Simulation summary

GGA-PBEsol predicts that Ir4ScY3 (110) (P4/mmm, tetragonal) (thickness t = 6.9 Å) (remark: doubtful) has a mean density of states in a window of roughly ±0.2 eV centred on EF of 0.678 states/eV per atom. BEEF-vdW predicts that the (10-10) surface of MgCuP (P-62m) (5.4 Å film) (remark: doubtful) has a mean density of states in a window of roughly ±0.2 eV centred on EF of 0.297 states/eV per atom. HSE06 hybrid DFT gives a (0001) film of Nb4W3 (~13 Å thick ({111} of the parent cubic lattice), outermost W replaced by Mo) (remark: doubtful) a mean density of states in a window of roughly ±0.2 eV centred on EF of 0.628 states/eV per atom. r2SCAN meta-GGA predicts that CoMoNbTi (Imm2, orthorhombic) has a mean density of states in a window of roughly ±0.2 eV centred on EF of 1.063 states/eV per atom and an average electron speed at the Fermi level of 2.995 10⁵ m/s. DFT-LDA predicts that ScSnZn (100) (Pnma, orthorhombic) (thickness t = 13.3 Å) has a mean density of states in a window of roughly ±0.2 eV centred on EF of 0.572 states/eV per atom. HSE06 hybrid DFT gives a (110) film of Ir4Zn5 (~11 Å thick ({100} of the parent cubic lattice), outermost Zn replaced by Ga) a mean density of states in a window of roughly ±0.2 eV centred on EF of 0.436 states/eV per atom. mBEEF gives MoPdTiZr (110) (F-43m, cubic) (thickness t = 9.1 Å) a mean density of states in a window of roughly ±0.2 eV centred on EF of 0.782 states/eV per atom. DFT-LDA gives CuMg5 (10-10) (P-62m, hexagonal) (thickness t = 4.6 Å) (remark: doubtful) a mean density of states in a window of roughly ±0.2 eV centred on EF of 0.457 states/eV per atom. r²SCAN+SOC gives C2PSiZr4 (11-20) (P-6m2, hexagonal) (thickness t = 6.7 Å) a mean density of states in a window of roughly ±0.2 eV centred on EF of 0.506 states/eV per atom. mBEEF gives a (110) film of MgScY2 (thickness ≈ 7 Å) a mean density of states in a window of roughly ±0.2 eV centred on EF of 1.645 states/eV per atom. DFT-LDA predicts that AgBaZn2 (11-20) (R3m, rhombohedral) (thickness t = 9.0 Å) has a mean density of states in a window of roughly ±0.2 eV centred on EF of 0.764 states/eV per atom. r2SCAN meta-GGA predicts that a (100) film of GeScTe (~10 Å thick, indexed on the ordered crystal's axes, outermost Te replaced by Se) (remark: doubtful: this method may have relaxed the cell to another structure than the given one) has a mean density of states in a window of roughly ±0.2 eV centred on EF of 0.397 states/eV per atom.